formula & symmetry & functional & formation energy [eV/atom] \\
\hline
SnSi5C6 & No. 21 & LDA & -0.1 \\